Calculated properties

When the ligand transfer Cl* + HCOOH → HCOO* + HCl, which hands HCOO to a top Hf atom (originally bonded to 4 O and 3 Cl) on chlorinated m-HfO₂(1̄11) with 9.2 Cl/nm² (1.31 nm² cell) is calculated with r2SCAN+rVV10 (remark: not checked against measurements; a far lower form of the product probably exists; includes a rearrangement after desorption; includes the strain of a crowded layer; the product has a lower form), the reaction energy of the product desorption step is -0.24 eV.
We ran r2SCAN+rVV10 on the etch step (*O)SiF3 + CHF3(g) → *OCHF2 + SiF4(g) (CHF3 breaking the last Si-O back bond; once the site has reacted with 2 HF) on a-SiO₂ (4.1 OH/nm²) (at the Si that starts bonded to F at 1.56, F at 1.57, F at 1.57 and O at 1.60 Å, whose 1.60 Å bond breaks, 1.45 nm² cell) (remark: this method missed its lab check on barriers; one patch of a glass that a learned potential made; one site of one small amorphous model; the saddle may be that of another motion; the surface is metastable, as it has a lower form) and found that its E(TS) − E(adsorbed reactants) is 2.05 eV, its energy of the transition state with respect to the infinitely separated reactants is 1.68 eV, its activation energy of the reverse reaction starting from the adsorbed products is 1.86 eV and its overall activation energy (maximum energy rise from any state to any later state, desorption included) is 2.05 eV.